DFT results

Task: estimate the BEEF-vdW result for CdMg3O4 [Cmmm].
Answer: lowest optical-branch frequency at the BZ center (negative for an imaginary mode) 146.8 cm-1

Task: estimate the HSE06 result for CdIrNiPb [F-43m].
Answer: electronic DOS in a window of about ±0.2 eV centered on the Fermi energy 0.508 states/eV per atom and mean carrier speed at the Fermi energy 6.673 10⁵ m/s

In the lab, unstrained Sc2Si2O7 (C2/m) shows a refractive index of 1.803 (at 589 nm, greatest principal value).
Q: What does r2SCAN give for thortveitite (Sc2Si2O7) [C2/m] (+3% biaxial strain in the (100) plane, other dimensions held)?
A: The lowest optical-branch frequency at the BZ center (negative for an imaginary mode) is 146.4 cm-1, the direction-averaged optical dielectric constant is 3.342 and the long-wavelength refractive index n_∞ averaged over polarisation directions is 1.828.

Task: estimate the PBEsol result for YCu2Ga2 [I4/mmm].
Answer: calculated band gap E_g 0.00 eV

Experiment gives unstrained TiS2 (P-3m1) a band gap of 0.2 eV (approximate, degenerate semiconductor).
Task: estimate the PBEsol result for spinel titanium disulfide (under biaxial strain of -2.25% in the (110) plane, other dimensions fixed).
Answer: calculated band gap E_g 0.00 eV

Q: What does PBEsol give for BaSrPdSi [R3m]?
A: The product of resistivity and electron mean free path in the ab plane is 25.76 10⁻¹⁶ Ω m², the ρλ along the c-axis is 103.3 10⁻¹⁶ Ω m² and the polycrystalline Poisson's ratio ν (Hill average) is 0.326.

When unstrained WAlO4 (C2/m) is measured, the density is 7.69 g/cm³ (single crystal).
Task: estimate the r2SCAN result for WAlO4 [Cmmm] (+1.2% (010) biaxial strain).
Answer: a-axis length 6.409 Å, b 6.592 Å, c 2.861 Å, density 7.551 g/cm3, average nearest-neighbor distance ⟨d_NN⟩ 1.902 Å and shortest Al–neighbor distance in the first coordination shell 1.885 Å

Task: estimate the LDA result for ordered Si0.5Ge0.125Sn0.375 [Pmm2].
Answer: electronic DOS in a window of about ±0.2 eV centered on the Fermi energy 0.040 states/eV per atom

Task: estimate the GFN1-xTB (tight binding) result for ordered AlP0.4As0.6 [I-4m2].
Answer: G_H 31.53 GPa, Young's modulus E in the Hill approximation 82.03 GPa, second-order elastic constant C11 118.7 GPa, second-order elastic constant C12 31.96 GPa, second-order elastic constant C13 55.20 GPa and second-order elastic constant C33 95.91 GPa

Q: What does WC give for Al5Sn [Cmmm]?
A: The electronic DOS in a window of about ±0.2 eV centered on the Fermi energy is 0.419 states/eV per atom.

Q: What does WC give for CsKH2 [R3m]?
A: The calculated band gap E_g is 2.57 eV.

Task: estimate the r2SCAN+rVV10 result for CdSn2I6 [C2/m] (-1% [100] uniaxial strain).
Answer: a-axis length 15.86 Å, b 4.399 Å, c 10.40 Å, density 5.243 g/cm3, average nearest-neighbor distance ⟨d_NN⟩ 3.078 Å and shortest Cd–neighbor distance in the first coordination shell 3.001 Å